Q: What does DFT (r2SCAN) give for BaCu2F8 [C2]?
A: The electron mass (at 32° from a) is 6.8 m_e, the electron mass (along b) is 8.2 m_e and the electron mass (at 32° from the normal to the ab plane) is 8.5 m_e.

Task: estimate the r2SCAN+rVV10 result for CsRb3Cu2As2 [Pm].
Answer: electron mass (along b) 0.30 m_e, electron mass (at 2° from the normal to the bc plane) 0.44 m_e and electron mass (at 2° from c) 0.50 m_e

Task: estimate the r2SCAN+U result for MnInTaO6 [P42nm].
Answer: electron mass (in the ab plane) 1.2 m_e and electron mass (along c) 4.8 m_e

Task: estimate the r2SCAN+rVV10 result for MgMoO4 [C2/c].
Answer: electron mass (at 10° from a) 1.9 m_e, electron mass (along b) 3.1 m_e and electron mass (at 10° from the normal to the ab plane) 3.8 m_e

Q: What does r2SCAN+rVV10 give for Na2CuMgBr5 [Cmc21]?
A: The electron mass (along a) is 0.29 m_e, the electron mass (along c) is 0.29 m_e and the electron mass (along b) is 0.32 m_e.

Q: What does r2SCAN+rVV10 give for C11H6O4 [P-1]?
A: The electron mass (at 11° from [01−1]) is 6.5 m_e, the electron mass (at 11° from the normal to the bc plane) is 17 m_e and the electron mass (at 3° from [011]) is 29 m_e.

Q: What does r2SCAN+rVV10 give for C5H10Cl2O2 [Cc]?
A: The electron mass (along [101]) is 0.78 m_e, the electron mass (at 2° from [10−1]) is 7.0 m_e and the electron mass (along b) is 13 m_e.

Q: What does r2SCAN+U give for Sr2ScMoO6 [P-1]?
A: The electron mass (at 19° from c) is 0.65 m_e and the electron mass (at 21° from [111]) is 0.70 m_e.